At the HSE06 level, a Sn-on-In substitution (Sn_In) in wurtzite InSb shows a transition level above valence band (+1/0) of 0.37 eV and a transition level below conduction band (+1/0) of 0.00 eV.

According to HSE06, a Ta–Sr defect pair (Ta_Hf–Sr_Hf) in ferroelectric orthorhombic HfO2 (remark: some electrons of Sr_Hf–Ta_Hf(-5) may be the host's own; Sr_Hf–Ta_Hf(-5) may not be converged; some electrons of Sr_Hf–Ta_Hf(-6) may be the host's own; Sr_Hf–Ta_Hf(-6) may not be converged) has a transition level above valence band (-5/-6) of 5.92 eV and a transition level below conduction band (-5/-6) of 0.17 eV.

At the HSE06 level, interstitial H in ilmenite-type LiNbO3 (R-3) (remark: further charges may be stable) shows a transition level above valence band (+1/-1) of 4.21 eV and a transition level below conduction band (+1/-1) of 1.28 eV.

According to r²SCAN with HSE06 band edges, O on F's site in BaTaF7 (Pa-3) (site 24d at 0.1 0.13 0.77) has a transition level above valence band (+2/+1) of 0.76 eV, a transition level below conduction band (+2/+1) of 7.30 eV, a transition level above valence band (+1/0) of 1.97 eV, a transition level below conduction band (+1/0) of 6.09 eV, a transition level above valence band (0/-1) of 3.87 eV and a transition level below conduction band (0/-1) of 4.19 eV.

At the r²SCAN with HSE06 band edges level, a missing Si atom (V_Si) in NaCa2Si3O8(OH) (P-1, #2) (2i position, fractional coordinates 0.15, 0.55, 0.78) shows a transition level above valence band (+2/+1) of 1.26 eV, a transition level below conduction band (+2/+1) of 5.50 eV, a transition level above valence band (+1/0) of 1.84 eV, a transition level below conduction band (+1/0) of 4.92 eV, a transition level above valence band (0/-1) of 2.49 eV and a transition level below conduction band (0/-1) of 4.27 eV.

At the HSE06 level, a H–N defect pair (H_i–N_P) in zinc blende InP (remark: at or just beyond a band edge in HSE06) shows a transition level above valence band (0/-1) of 1.44 eV and a transition level below conduction band (0/-1) of -0.08 eV.

According to HSE06, a Si-on-Ga substitution (Si_Ga) in inverse spinel MgGa2O4 (Imma, #74) (site multiplicity 4, Wyckoff letter e, coordinates 0 0.25 0.63) has a transition level above valence band (+1/0) of 4.51 eV and a transition level below conduction band (+1/0) of 0.04 eV.

At the HSE06 level, a missing Te atom (V_Te) in ordered Cd0.5Zn0.5Te (Cm, #8) (2a position with (x, y, z) = (0.44, 0, 0.79)) shows a transition level above valence band (+2/0) of 0.71 eV, a transition level below conduction band (+2/0) of 1.12 eV, a transition level above valence band (0/-2) of 1.69 eV and a transition level below conduction band (0/-2) of 0.14 eV.

According to r²SCAN with HSE06 band edges, a missing F atom (V_F) in rutile MgF2 (P42/mnm, #136) has a transition level above valence band (+1/0) of 6.97 eV, a transition level below conduction band (+1/0) of 2.50 eV, a transition level above valence band (0/-1) of 8.29 eV and a transition level below conduction band (0/-1) of 1.18 eV.

According to r²SCAN with HSE06 band edges, a Mg-on-Al substitution (Mg_Al) in Al2Sn(BO3)2F2 (I41/amd, #141) (remark: further charges may be stable) has a transition level above valence band (0/-1) of 1.65 eV and a transition level below conduction band (0/-1) of 3.68 eV.

At the HSE06 level, O on Sb's site in Ga7AlSb8 (F-43m) (site 16e at 0.37 0.37 0.37) shows a transition level above valence band (+1/-1) of 0.40 eV and a transition level below conduction band (+1/-1) of 0.52 eV.

At the PBE0 level, a W–C defect pair (W_In–C_O) in bixbyite In2O3 (Ia-3, #206) (remark: C_O–W_In(+5) has rearranged away from the named sites; the host may rearrange around C_O–W_In(+5); C_O–W_In(+5) may not be converged; a level of C_O–W_In may be missing) shows a transition level above valence band (+5/+3) of 1.64 eV.

According to r²SCAN with HSE06 band edges, Si on the N site (Si_N) in beta-NaFeO2-type MgSiN2 (4a position with (x, y, z) = (0.11, 0.16, 0.42)) (remark: further charges may be stable) has a transition level above valence band (0/-1) of 2.96 eV and a transition level below conduction band (0/-1) of 2.58 eV.

At the r²SCAN with HSE06 band edges level, Zr on Ho's site in HoAl3(BO3)4 (R32) (remark: 4f levels left out) shows a transition level above valence band (+1/0) of 4.72 eV, a transition level below conduction band (+1/0) of 2.80 eV, a transition level above valence band (0/-1) of 6.25 eV, a transition level below conduction band (0/-1) of 1.28 eV, a transition level above valence band (-1/-2) of 6.77 eV and a transition level below conduction band (-1/-2) of 0.76 eV.

At the HSE06 level, Mn on In's site in InAlN2 (Pna21) shows a transition level above valence band (+2/+1) of 0.51 eV, a transition level below conduction band (+2/+1) of 2.27 eV, a transition level above valence band (+1/0) of 0.92 eV, a transition level below conduction band (+1/0) of 1.85 eV, a transition level above valence band (0/-1) of 1.60 eV and a transition level below conduction band (0/-1) of 1.17 eV.

At the r²SCAN with HSE06 band edges level, an Al-on-Mg substitution (Al_Mg) in MgGeN2 (I-42d, #122) shows a transition level above valence band (+1/0) of 3.91 eV and a transition level below conduction band (+1/0) of 0.05 eV.

According to DD-RSH-CAM, a missing Li atom (V_Li) in K2LiAlH6 (R-3m, #166) (remark: further charges may be stable) has a transition level above valence band (+1/-1) of 2.60 eV and a transition level below conduction band (+1/-1) of 2.55 eV.

According to HSE06, interstitial Mo in Dy2O3 (Ia-3) (remark: further charges may be stable; 4f levels left out) has a transition level above valence band (+3/+2) of 2.86 eV, a transition level below conduction band (+3/+2) of 2.62 eV, a transition level above valence band (+2/+1) of 3.18 eV, a transition level below conduction band (+2/+1) of 2.30 eV, a transition level above valence band (+1/0) of 4.23 eV and a transition level below conduction band (+1/0) of 1.25 eV.

At the r²SCAN with HSE06 band edges level, a C-on-O substitution (C_O) in SrAs2O6 (P-31m, #162) (remark: further charges may be stable) shows a transition level above valence band (+4/+3) of 1.24 eV, a transition level below conduction band (+4/+3) of 4.36 eV, a transition level above valence band (+3/+2) of 1.56 eV, a transition level below conduction band (+3/+2) of 4.03 eV, a transition level above valence band (+2/+1) of 2.59 eV and a transition level below conduction band (+2/+1) of 3.00 eV.

According to HSE06, a F-on-O substitution (F_O) in BaZn2O3 (Immm, #71) (Wyckoff position 2c at (0.5, 0.5, 0)) has a transition level above valence band (+1/0) of 3.15 eV and a transition level below conduction band (+1/0) of 0.00 eV.

At the r²SCAN with HSE06 band edges level, interstitial H (H_i) in HoCuS2 (Pnma, #62) (remark: 4f levels left out) shows a transition level above valence band (+1/-1) of 1.60 eV and a transition level below conduction band (+1/-1) of 1.03 eV.

At the r²SCAN with HSE06 band edges level, a missing O atom (V_O) in ordered Ba0.5Ca0.5CO3 (P321, #150) (Wyckoff position 6g (0.19, 0.51, 0.64)) (remark: further charges may be stable) shows a transition level above valence band (+2/+1) of 1.62 eV, a transition level below conduction band (+2/+1) of 4.48 eV, a transition level above valence band (+1/0) of 2.36 eV and a transition level below conduction band (+1/0) of 3.74 eV.

At the r²SCAN with HSE06 band edges level, Te on As's site in ZnAs2 (P43212) (site 8b at 0.0 0.98 0.87) (remark: further charges may be stable) shows a transition level above valence band (+1/0) of 1.48 eV and a transition level below conduction band (+1/0) of 0.25 eV.

According to r²SCAN with HSE06 band edges, Si on V's site in V2WO8 (Cm) (site 2a at 0.38 0 0.21) (remark: further charges may be stable) has a transition level above valence band (+3/+2) of 0.25 eV, a transition level below conduction band (+3/+2) of 2.42 eV, a transition level above valence band (+2/0) of 1.54 eV, a transition level below conduction band (+2/0) of 1.13 eV, a transition level above valence band (0/-1) of 1.57 eV and a transition level below conduction band (0/-1) of 1.09 eV.